First-principles data

## Ge4Se3S (P-1), As-for-Se substitution, an ordered alloy, on the 2i site with 3 Ge neighbours at a mean 2.57 Å
DD-RSH-CAM results
nearest-neighbor As-Ge distance (charge state 0): 2.53 Å
displacement of As from the lattice site in charge state 0: 0.19 Å
nearest-neighbor As-Ge distance (charge state -1): 2.53 Å
displacement of As from the lattice site in charge state -1: 0.15 Å

## α-GeSe, As-for-Se substitution
HSE06 results
nearest-neighbor As-Ge distance (charge state 0): 2.49 Å
displacement of As from the lattice site in charge state 0: 0.13 Å
nearest-neighbor As-Ge distance (charge state -1): 2.48 Å
displacement of As from the lattice site in charge state -1: 0.19 Å